Computed values

According to RPBE ΔSCF on r2SCAN+rVV10 geometries, a surface Ta atom (bonded to 5 N, and to N of the adsorbate; 0.6 Å below the adsorbate-free surface's top heavy atom; one of 3 alike) beside reacted Sn(NMe2)4 (split into C6H18N3Sn (on Ta) and C2H6N (on Ta)) on bare cubic TaN(100), distorted (coverage 0.65 per nm²) (remark: its lab check passed, but had no case like this; the thin slab distorts; the surface is metastable, as it has a lower form; the slab is probably too thin, so it may be 0.4 eV off; other products may be lower) has a Ta 4f7/2 BE shift from the substrate signal of -0.05 eV.